Formula  Symmetry  Functional  Shear modulus [GPa]  Young's modulus [GPa]
YNi8  #139  PBE  60  158
Ir9Cu  #166  PBE  184  464
TlP4Cl  P21/m  r2SCAN+rVV10  13.2  33.5
B20 PtGa  -  PBE  54.3  147